Compound  System  Functional  Remark  Reaction energy with each species adsorbed separately [eV]
the reaction O2* → 2 O* on Ir(111) precovered with 7.8 CO per nm²  1.03 nm² cell  optB88-vdW//rev-vdW-DF2  not checked against measurements  -2.13